DFT results

formula  space group  system  functional  work function [eV]
Zr4TiN5  I4/m  (110) surface, 10.0 Å film  r2SCAN+SOC  2.2